First-principles data

According to DFT-PBEsol, the band of the antisymmetric C-H stretch of CH3 bonded to Si (6 modes per cell) at the reacting site after the step Si-H* + SiMe3(NMe2) → Si-SiMe3* + HNMe2 on Si(111), with one H on each top Si atom (1.2 nm² cell) (remark: the product may have lower forms) has a harmonic wavenumber (intensity-weighted mean) of 3030 cm-1.

According to DFT-PBEsol, the band of the O-H stretch of hydrogen-bonded OH bonded to two Hf (the higher in wavenumber of 2 such; one mode per cell) on a-HfO₂ (6.7 OH/nm²) (computational cell 1.2 nm² in area) (remark: such values missed their lab check in r2SCAN+rVV10; one small patch, and a learned potential made the glass) has a harmonic wavenumber of 3331 cm-1.

At the RPBE at r2SCAN's lattice level, the C–H complex (C_O–Hᵢ) in ordered Hf₀.₅Zr₀.₅O₂ (Pc) (polar orthorhombic phase, Hf and Zr in alternate (001) planes, charge -3, at a 4-fold site of O, C1 symmetry, local vibrational mode: the 3rd highest of 4) (remark: the structure may be metastable in r2SCAN) shows a harmonic wavenumber of 1029 cm-1.

According to rev-vdW-DF2, the band of the Si-F stretch of F bonded to Si (mixed with the motion of the slab's own bonds; 4 modes per cell) on amorphous SiO₂ surface with 4.1 fluorine atoms per square nanometer (computational cell 1.5 nm² in area) (remark: such values missed their lab check in r2SCAN+rVV10; one small patch, and a learned potential made the glass) has a harmonic wavenumber (intensity-weighted mean) of 923 cm-1.

At the rev-vdW-DF2 level, the band of the skeletal bend at Al bonded to four N (mixed with the antisymmetric Al-N stretch of N bonded to three Al and Si; skeletal bend at Si bonded to three C and N; the lower in wavenumber of 2 such; one mode per cell) at the reacting site after the step SiMe3(NMe2) → SiMe3* + NMe2* on bare AlN(10-10) (computational cell 0.9 nm² in area) (remark: the product may have lower forms) shows a harmonic wavenumber of 596 cm-1.

According to rev-vdW-DF2, the band of the C-H stretch of CH bonded to three Si (one mode per cell) at the reacting site after the step SiH4(g) → SiH3* + H* (at an atom of a step's edge and the lower terrace's nearest (bare Si and bare C); with very narrow terraces) on otherwise H-covered 4H-SiC(000-1) with bilayer steps (computational cell 2.6 nm² in area) (remark: the product may have lower forms) has a harmonic wavenumber of 2934 cm-1.

According to rev-vdW-DF2, the band of the O-H stretch of hydrogen-bonded OH bonded to two Al (one mode per cell) at the reacting site after the step O-H* + SiCl4 → O-SiCl3* + HCl on hydroxylated alpha-Al₂O₃ (0001) carrying 15.3 × 10¹⁴ bridging OH/cm² (computational cell 1.4 nm² in area) (remark: such values missed their lab check in r2SCAN+rVV10; the product may have lower forms) has a harmonic wavenumber of 3631 cm-1.

According to rev-vdW-DF2, the band of the O-H stretch of OH bonded to three In (3 modes per cell) at the reacting site before the step O-H* + HfCl4 → O-HfCl3* + HCl on hydroxylated bixbyite In2O3(111), with 3.4 bridging OH per nm² (1.8 nm² cell) (remark: such values missed their lab check in r2SCAN+rVV10) has a harmonic wavenumber (intensity-weighted mean) of 3654 cm-1.

At the HSE06 at r2SCAN's lattice level, C on Si's site next to Hf on Si's site in β-Si3N4 (P63/m) (charge 0, C1 but nearly Cs symmetry, local vibrational mode: the 2nd highest of 2) (remark: may lie within the host's longitudinal optical band) shows a harmonic wavenumber of 1220 cm-1.

At the HSE06 at r2SCAN's lattice level, an interstitial H atom (Hᵢ) in monoclinic ZrO₂ (P2₁/c) (charge -1, C1 symmetry, local vibrational mode: the 2nd highest of 3) shows a harmonic wavenumber of 1356 cm-1.

According to r2SCAN+rVV10, the band of the rock of SH2 bonded to Zn (mixed with the wag of SH2 bonded to Zn; the higher in wavenumber of 2 such; one mode per cell) on H₂S-covered zinc-blende ZnS(110) (one molecule per topmost Zn, degree of dissociation into SH and H equal to 1/3) (computational cell 1.2 nm² in area) has a harmonic wavenumber of 674 cm-1 and a harmonic wavenumber with D in place of H of 481 cm-1.

At the HSE06 at r2SCAN's lattice level, the H–H complex (Hᵢ–Hᵢ) in A-type La₂O₃ (charge +2, at a 4-fold site of O, C1 but nearly Cs symmetry, local vibrational mode: the 3rd highest of 6, a bend or wag of H across its bond to O) shows a harmonic wavenumber of 1194 cm-1.

According to DFT-r2SCAN, interstitial H in zinc-blende InP (F-43m) (charge +1, C3v symmetry, local vibrational mode: the highest of 4 found about its light atoms, mainly a stretch of P-H) (remark: further local modes may be missing) has a harmonic wavenumber of 2356 cm-1, a harmonic wavenumber (64-site cell, one k-point) of 2370 cm-1 and a harmonic wavenumber (D in place of the defect's H) of 1689 cm-1.

At the ωB97X-D3(BJ) level, gaseous SiF2Cl⁺ (singlet, cation of: chlorodifluorosilyl radical) shows a harmonic wavenumber (mode 1 of 6 in ascending order) of 235 cm-1, a harmonic wavenumber (mode 2 of 6 in ascending order) of 301 cm-1, a harmonic wavenumber (mode 3 of 6 in ascending order) of 314 cm-1, a harmonic wavenumber (mode 4 of 6 in ascending order) of 639 cm-1, a harmonic wavenumber (mode 5 of 6 in ascending order) of 1039 cm-1 and a harmonic wavenumber (mode 6 of 6 in ascending order) of 1156 cm-1.